crystal & space group & theory & electron effective mass [m_e] \\
\hline
CsNaRuCl6 & C2 & r2SCAN+rVV10 & 34.00 \\